Simulation summary

Compound, Symmetry, System, Functional, Remark, Result
ScIrCoGe, F-43m, -, PBEsol+DMFT, -, calculated band gap 0.00 eV
hafnium trisulphide, "P21/m, #11", "uniaxial strain ∥ [100]: +3%, transverse dimensions constant", GLLB-SC, -, mean electron effective mass 0.63 electron masses
GaAl6Sb4As3, R3m, +1.5% biaxial strain in the (0001) plane, HSE06, -, calculated band gap 0.93 eV
CsNa2NbO4, I-42m, -, PBEsol, -, shear modulus (Hill average) 18.58 GPa; Young's modulus (Hill average) 48.37 GPa; elastic constant C11 83.63 GPa; elastic constant C12 30.76 GPa; elastic constant C13 25.13 GPa
Sc4IrNi2Zn, "R-3m, #166", [1-100] axis strained uniaxially by -1.5%, PBEsol+DMFT, -, largest lasting moment of a d shell in the paramagnet 0.092 μB; largest instantaneous moment of a d shell 1.015 μB; mass enhancement of the quasiparticles 1.140
AgNa2VSe4, "I-42m, #121", -, r²SCAN, -, formation energy -0.78 eV per atom
CuAl2O4, Fd-3m, +0.5% uniaxial strain along [001], HSE06, -, largest spin moment on one atom 0.773 μB
Ba3Zn2Sn4, "C2/m, #12", -, PBEsol, without LO-TO splitting, highest zone-center phonon frequency 206 cm⁻¹